Computed values

1. Ca2Ir4NiP3 (P-4m2), neutral O interstitial, 30-atom cell, from the pure elements: HSE06 hybrid DFT (remark: doubtful: it includes the strain energy of another functional's geometry) defect formation energy -0.43 eV
2. cubic Pd7Te (No. 225), neutral palladium vacancy (VPd) (next to 12 Pd), tellurium-rich, 32 atoms/cell: optB86b-vdW (remark: doubtful: it includes the strain energy of another functional's geometry) defect formation energy 1.45 eV
3. In2Sn3S7 (P21/m), neutral Sn vacancy (site 1 of 3), 48-atom cell, from the pure elements: r2SCAN meta-GGA defect formation energy 1.23 eV
4. tetragonal La2Pd2PAsO2 (No. 99), neutral lanthanum vacancy (VLa) (site 1 of 2), 32-atom cell, μ_i = μ_i(pure element): optB86b-vdW (remark: doubtful: it includes the strain energy of another functional's geometry) defect formation energy 7.13 eV
5. orthorhombic Y2AuIn8 (No. 65), neutral yttrium antisite on the indium site (YIn) (site 3 of 3), 33-atom cell, μ_i = μ_i(pure element): r2SCAN meta-GGA defect formation energy -0.55 eV
6. tetragonal FeAl2B2 (No. 127), neutral boron antisite on the iron site (BFe), 40-atom cell, μ_i = μ_i(pure element): vdW-DF2 (remark: doubtful: it includes the strain energy of another functional's geometry) defect formation energy 3.12 eV
7. La2Pd4Ga3Si (C222), neutral Si-on-Ga antisite (4-fold site), 30-atom cell, from the pure elements: r2SCAN+rVV10 defect formation energy -0.09 eV
8. hexagonal ScPt3Al2 (No. 194), neutral scandium antisite on the aluminum site (ScAl), 48-atom cell, μ_i = μ_i(pure element): rMS-RPBEl (remark: doubtful: it includes the strain energy of another functional's geometry) defect formation energy 0.40 eV
9. BaRuSbO6 (P312), neutral Cu interstitial, 27-atom cell, from the pure elements: rMS-RPBEl (remark: doubtful: it includes the strain energy of another functional's geometry) defect formation energy 0.57 eV
10. AuCu5Sn4 (P1), neutral Cu interstitial, 30-atom cell, from the pure elements: DFT (PBEsol) defect formation energy -0.05 eV
11. tavorite LiFeSO4F, neutral iron vacancy (VFe) (site 1 of 2), 32-atom cell, μ_i = μ_i(pure element): WC (remark: doubtful: it includes the strain energy of another functional's geometry) defect formation energy 0.16 eV
12. tetragonal Ag6TaNbS8 (No. 115), neutral copper interstitial (Cu_i), 32-atom cell, μ_i = μ_i(pure element): MACE-MPA-0 (machine-learned potential) defect formation energy 0.23 eV
13. monoclinic Pb7SSe5Te (No. 8), neutral selenium vacancy (VSe) (site 1 of 5), 42-atom cell, μ_i = μ_i(pure element): DFT (PBEsol) defect formation energy 2.19 eV
14. monoclinic HfZrGe2O8 (No. 6), neutral oxygen vacancy (VO) (site 1 of 8), 24-atom cell, μ_i = μ_i(pure element): HSE06 hybrid DFT (remark: doubtful: it includes the strain energy of another functional's geometry) defect formation energy 4.85 eV
15. Ti2NbCN2 (I4mm), neutral Ti vacancy (next to 1 C and 5 N), 54-atom cell, from the pure elements: MACE-MPA-0 (machine-learned potential) defect formation energy 4.00 eV
16. Mg5Au6Ga (C2/m), neutral Ga-on-Mg antisite (next to 8 Au, 2 Ga and 4 Mg), 24-atom cell, from the pure elements: DFT (PBEsol) defect formation energy 0.92 eV
17. tetragonal Ca2Pt4AgGa3 (No. 115), neutral gallium vacancy (VGa) (8-fold site), 30-atom cell, μ_i = μ_i(pure element): MS-B86bl (remark: doubtful: it includes the strain energy of another functional's geometry) defect formation energy 1.81 eV
18. monoclinic In3Al2Sb5 (No. 8), neutral antimony vacancy (VSb) (site 2 of 5), 30-atom cell, μ_i = μ_i(pure element): DFT-LDA (remark: doubtful: it includes the strain energy of another functional's geometry) defect formation energy 2.65 eV
19. Ru2RhNi2Al5 (P4mm), neutral Ru vacancy (14-fold site), 40-atom cell, from the pure elements: DFT-LDA (remark: doubtful: it includes the strain energy of another functional's geometry) defect formation energy 1.48 eV
20. tetragonal MnPd5Bi (No. 123), neutral palladium vacancy (VPd) (12-fold site), 28-atom cell, μ_i = μ_i(pure element): DFT (PBEsol) defect formation energy 1.76 eV
21. monoclinic Cd2Sn2AsSb3 (No. 5), neutral arsenic antisite on the tin site (AsSn), 32-atom cell, μ_i = μ_i(pure element): SG4 (remark: doubtful: it includes the strain energy of another functional's geometry) defect formation energy 0.95 eV
22. orthorhombic La2Rh2Au (No. 65), neutral lanthanum vacancy (VLa), 25-atom cell, μ_i = μ_i(pure element): DFT (PBEsol) defect formation energy 3.91 eV
23. tetragonal Li2PtF6 (No. 136), neutral hydrogen interstitial (H_i), 36-atom cell, μ_i = μ_i(pure element): HSE06 hybrid DFT (remark: doubtful: it includes the strain energy of another functional's geometry) defect formation energy 0.87 eV
24. SrCo2Ga3 (Cmcm), neutral Sr vacancy, 24-atom cell, from the pure elements: r2SCAN meta-GGA defect formation energy 1.95 eV
25. GdCu4In (F-43m), neutral Cu-on-In antisite, 24-atom cell, from the pure elements: BEEF-vdW defect formation energy 0.66 eV
26. hexagonal TaMo2CN2 (No. 187), neutral tantalum vacancy (VTa), 24-atom cell, μ_i = μ_i(pure element): PET-OMat-S (machine-learned potential) defect formation energy 2.21 eV
27. Ga5AlSb6 (Pmm2), neutral O interstitial, 24-atom cell, from the pure elements: PBEsol+D3(BJ) (remark: doubtful: it includes the strain energy of another functional's geometry) defect formation energy -2.31 eV
28. monoclinic La3Co2Sn7 (No. 10), neutral oxygen interstitial (O_i), 24-atom cell, μ_i = μ_i(pure element): r2SCAN meta-GGA defect formation energy -3.66 eV
29. trigonal ScNiAl (No. 157), neutral nickel vacancy (VNi) (6-fold site), 27-atom cell, μ_i = μ_i(pure element): r2SCAN meta-GGA defect formation energy 1.17 eV
30. monoclinic NiPt (No. 12), neutral platinum vacancy (VPt) (next to 8 Ni and 4 Pt), nickel-rich, 32 atoms/cell: MACE-MPA-0 (machine-learned potential) defect formation energy 1.53 eV
31. trigonal NaCrSe2 (No. 164), neutral interstitial selenium (Se_i), 36-atom cell, μ_i = μ_i(pure element): DFT-LDA (remark: doubtful: it includes the strain energy of another functional's geometry) defect formation energy 1.16 eV
32. orthorhombic La2Ag4ZnAl3 (No. 21), neutral aluminum vacancy (VAl) (5-fold site), 30-atom cell, μ_i = μ_i(pure element): DFT (PBEsol) defect formation energy 1.53 eV